Calculations on a 2D sheet of Ge4NF4Cl with HSE06@PBE yield a computed band-gap energy of 4.08 eV.

With r²SCAN, we obtain for ordered Hf0.25Zr0.375Ti0.375Si (space group Pmm2) (external pressure of 6 GPa) an atomic volume of 16.0 A^3/atom.

With PET-OMat-S (machine-learned potential), we obtain for FeCo2Ni3 (space group C2/m) a minimum optical phonon frequency ω_min at the Γ point (imaginary modes negative) of 168.3 cm^-1.

Calculations on a 2D sheet of SnSeTe with PBEsol yield a WF of 5.12 eV.

Calculations on W3MoS6Te2 (space group Pm) (+0.75% biaxial strain in the (001) plane) with PBE0@PBE yield a computed band-gap energy of 1.74 eV.

Calculations on Pb2ZnSe3 (space group P3m1) with HSE06@PBE yield a computed band-gap energy of 1.05 eV.

With PBE, we obtain for ordered TlInI0.5Cl0.5Br (space group P4mm) (-3.6% [110] uniaxial strain, lateral dimensions fixed) a strain energy per atom of 3.726 meV atom⁻¹ and a uniaxial stress (tension positive) of -0.966 GPa.

With PW91, we obtain for MgCdSnO3 (space group P3m1) a computed band-gap energy of 0.22 eV.

Calculations on ordered Mg0.75Zn0.25Te (space group Cmmm) (+3% uniaxial strain parallel to [001]) with r²SCAN yield a strain energy per atom of 5.229 meV atom⁻¹ and a uniaxial stress (tension positive) of 2.115 GPa.

Calculations on LiLaPbP2 (space group Pmmm) with PBEsol yield an electronic density of states near the Fermi level (within about 0.2 eV) of 0.283 states/eV per atom.

With PBEsol, we obtain for Al5As4Sb (space group I-4m2) (-1% biaxial strain in the (001) plane) a lattice parameter a of 4.050 Å, a c of 29.12 Å, a density ρ of 3.869 g cm⁻³, an average distance from each atom to its closest neighbor of 2.481 Å, a shortest Al nearest-neighbour distance of 2.466 Å and a d_max from Al to its first coordination shell of 2.609 Å.

Calculations on CaCr2PAs (space group P3m1) (at 4 GPa) with PBE yield a net magnetic moment μ of 0.05 μB/atom.

With SevenNet-0 (machine-learned potential), we obtain for MnFeNi6 (space group P4/mmm) (+0.75% equibiaxial strain in (001)) a strain energy per atom of 0.687 meV atom⁻¹ and a direction-averaged in-plane stress σ_ip (positive for tension) of 1.295 GPa.

Calculations on rock-salt SiC with r2SCAN+rVV10 yield an electronic density of states near the Fermi level (within about 0.2 eV) of 0.116 states/eV per atom.

Calculations on MgZn6O7 (space group Cm) with rigid-ion Morse (force field) yield an atomic volume of 11.7 A^3/atom.

Calculations on a sheet of In2SbI with PBEsol yield a hole effective mass m_h* harmonically averaged over directions of 0.160 m₀.